Calculated properties

Crystal	Space group	System	Functional	Remark	Substitutional energy [eV]
ordered Mg$_{0.75}$Zn$_{0.25}$Pt	C2/m	Ca substitutional on Mg (next to 8 Pt and 4 Zn), 1 in 12	r2SCAN+rVV10+SOC	doubtful: it includes the strain energy of another functional's geometry	0.7
AlYCO	P6$_3$mc	N substitutional on C, 1 in 8	r2SCAN	-	-1.1
ordered PbSnS$_{1.5}$Se$_{0.5}$	Pm	Ge substitutional on Sn (next to 4 S and 2 Se), 1 in 8	r2SCAN	doubtful: it includes the strain energy of another functional's geometry	0.5
Sn$_4$InCu$_2$Au	P$\bar{3}$m1	Pd substitutional on Cu, 1 in 8	PBEsol	-	-1.1
orthorhombic Al$_6$Mn	-	Au substitutional on Al (site 1 of 3), 1 in 24	HSE06	-	-0.1
Ga5AlAs4Sb2	P3m1	Si substituting for Sb (next to 4 Ga), 1 in 8	HSE06	doubtful: it includes the strain energy of another functional's geometry	0.7
L12 Co$_3$Ta	Pm$\bar{3}$m	Cu substitutional on Ta, 1 in 8	N12	doubtful: it includes the strain energy of another functional's geometry	3.0
AlGaS$_2$Se	Cm	Pb substitutional on Al, 1 in 6	r2SCAN+rVV10	doubtful: it includes the strain energy of another functional's geometry	2.9